{"compound": "rhombohedral Ir3Te2Se6", "space_group": "R-3", "method": "r²SCAN", "single-crystal elastic constant C15 [GPa]": -0.1}
{"compound": "tetragonal SnPd6SbTe", "space_group": "I4mm", "method": "r²SCAN", "real part of the dielectric function at 633 nm": -11, "absorptive part ε_2 of the complex permittivity for 633 nm light": 20}
{"compound": "tetragonal In5Pd4Ni", "space_group": "P4/mmm", "method": "r²SCAN", "remark": "metallic, and in good metals electrons carry most of the heat", "K/μ": 3.74, "longitudinal speed of sound [km/s]": 4.20, "sound velocity v_T (shear mode) [km/s]": 1.86, "mean acoustic wave velocity [km/s]": 2.10, "Debye temperature θ_D [K]": 244, "minimum lattice thermal conductivity κ_min [W/(m K)]": 0.67}
{"compound": "monoclinic Mn2AgSe4", "space_group": "P2/m", "method": "r²SCAN", "resistivity–mean free path product along the worst axis [×10⁻¹⁶ Ω m²]": 39.5, "current spin polarisation P [%]": 100}